DFT results

In3RhSc3Ge2 in P-62m, #189 / DFT (r2SCAN) / average interband ε₂ between 800 and 2500 nm: 16
Au3Pd2Mg3 in Pmmm, #47 / DFT (r2SCAN) / average interband ε₂ between 800 and 2500 nm: 30
Sn2RuCa in Cmcm, #63 / DFT (r2SCAN) / average interband ε₂ between 800 and 2500 nm: 24
RhCa2As2 in C2/m, #12 / DFT (r2SCAN) / average interband ε₂ between 800 and 2500 nm: 21
LaCu2Ge2 in P4/nmm / DFT (r2SCAN) / average interband ε₂ between 800 and 2500 nm: 28
Sc2GeTe in R-3m, #166 / DFT (r2SCAN) / average interband ε₂ between 800 and 2500 nm: 13
Nb2WGa2 in P4/mbm / DFT (r2SCAN) / average interband ε₂ between 800 and 2500 nm: 42
InCuPt6 in P4/mmm, #123 / DFT (r2SCAN) / average interband ε₂ between 800 and 2500 nm: 45
Ir5Ru3 in Cmmm, #65 / DFT (r2SCAN) / average interband ε₂ between 800 and 2500 nm: 49
Pt5IrRh6 in Immm, #71 / DFT (r2SCAN) / average interband ε₂ between 800 and 2500 nm: 68
AlGaFe2 in I4/mmm, #139 / DFT (r2SCAN) / average interband ε₂ between 800 and 2500 nm: 23
InCrTi2 in P4/mmm, #123 / DFT (r2SCAN) / average interband ε₂ between 800 and 2500 nm: 25
RhIr2Te6 in C2/m / DFT (r2SCAN) / average interband ε₂ between 800 and 2500 nm: 16
AlWHf2 in P4/mmm, #123 / DFT (r2SCAN) / average interband ε₂ between 800 and 2500 nm: 20
CaCu4Si2 in I4/mcm / DFT (r2SCAN) / average interband ε₂ between 800 and 2500 nm: 18
GaAu2AgSc4 in R-3m, #166 / DFT (r2SCAN) / average interband ε₂ between 800 and 2500 nm: 12